Computed values

Crystal	Space group	Method	Formation energy per atom [eV per atom]
Cu2ScGaO4	P-3m1	rSCAN	-2.03